| Formula | Symmetry | Case | Functional | Remark | Result |
|---|---|---|---|---|---|
| 4H-SiC | - | Nᵢ, net spin moment: 1 μB for charge +2, 0 μB for charge +1 | DD-r²SCAN | such barriers missed their lab check, and real ones can be far lower | classical capture barrier from the configuration-coordinate curves (hole capture at charge +1) 0.03 eV; Marcus capture barrier (hole capture at charge +1) 0.04 eV |
| quartz (SiO₂) | No. 154 | N_O, net spin moment: 1 μB for charge 0, 0 μB for charge -1 | HISS | such barriers missed their lab check, and real ones can be far lower | classical capture barrier from the configuration-coordinate curves (electron capture at charge 0) 1.63 eV; Marcus capture barrier (electron capture at charge 0) 1.66 eV; classical capture barrier from the configuration-coordinate curves (hole capture at charge -1) 2.06 eV; Marcus capture barrier (hole capture at charge -1) 1.77 eV |
| β-Si₃N₄ | - | V_N–Si_N, on N bonded to 3 Si at 1.73 Å on average and N bonded to 3 Si at 1.74 Å on average, magnetization 1 μB per cell at charge +1 and 0 μB per cell at charge 0, not the lowest-energy form at charge +1 | r2SCAN meta-GGA | such barriers missed their lab check, and real ones can be far lower | classical capture barrier from the configuration-coordinate curves (hole capture at charge 0) 0.02 eV; Marcus capture barrier (hole capture at charge 0) 0.00 eV |
| alpha-Al₂O₃ | No. 167 | Se_O, net spin moment: 0 μB for charge +4, 1 μB for charge +3 | HISS | it has rearranged away from the named sites; one charge is never the lowest (negative U); an unsure charge correction; from an extrapolated curve; such barriers missed their lab check, and real ones can be far lower | classical capture barrier from the configuration-coordinate curves (electron capture at charge +4) 2.19 eV |
| Ga1 N1 | - | Sr_Ga, net spin moment: 1 μB for charge 0, 0 μB for charge -1 | HSE06 hybrid DFT | the carrier changes its orbital on the way; from an extrapolated curve; such barriers missed their lab check, and real ones can be far lower | classical capture barrier from the configuration-coordinate curves (hole capture at charge -1) 0.02 eV |
| monoclinic HfO2 | P21/c | Nb on Hf's site next to a vacancy of O, on the O site with 3 Hf neighbours at a mean 2.08 Å, net spin 1 μB at charge -2 and 2 μB at charge -3, in a metastable form at charge -2 | HISS | a lower electronic state was found; the spin is unsure; the carrier changes its orbital on the way; such barriers missed their lab check, and real ones can be far lower | classical capture barrier from the configuration-coordinate curves (electron capture at charge -2) 0.05 eV; Marcus capture barrier (electron capture at charge -2) 0.04 eV |
| InGaZnO4 | P2/m | vacancy of O next to a vacancy of Zn, with its cations ordered, on the O site with 2 Ga + 2 Zn neighbours at a mean 1.99 Å, net spin 1 μB at charge +1 and 0 μB at charge 0 | DD-r²SCAN | one charge is never the lowest (negative U); the carrier changes its orbital on the way; such barriers missed their lab check, and real ones can be far lower | classical capture barrier from the configuration-coordinate curves (electron capture at charge +1) 0.53 eV; Marcus capture barrier (electron capture at charge +1) 0.70 eV; Marcus capture barrier (hole capture at charge 0) 0.00 eV |
| zincblende Si₀.₅Ge₀.₅ | - | V_Si, alloy with ordered site occupancy, spin-only moment 3 μ_B at charge state -1, 2 μ_B at charge state -2 | DD-r²SCAN | the spin is unsure; the carrier changes its orbital on the way; from an extrapolated curve; such barriers missed their lab check, and real ones can be far lower | classical capture barrier from the configuration-coordinate curves (electron capture at charge -1) 0.02 eV; classical capture barrier from the configuration-coordinate curves (hole capture at charge -2) 0.70 eV |
| diamond cubic Si | Fd-3m | vacancy of Si, net spin 1 μB at charge +1 and 0 μB at charge 0 | HSE06 hybrid DFT | the spin is unsure; a lower electronic state was found; may be wrong, to judge by measurements; from an extrapolated curve; such barriers missed their lab check, and real ones can be far lower | classical capture barrier from the configuration-coordinate curves (electron capture at charge +1) 0.21 eV; Marcus capture barrier (electron capture at charge +1) 0.15 eV; classical capture barrier from the configuration-coordinate curves (hole capture at charge 0) 0.04 eV; Marcus capture barrier (hole capture at charge 0) 0.05 eV |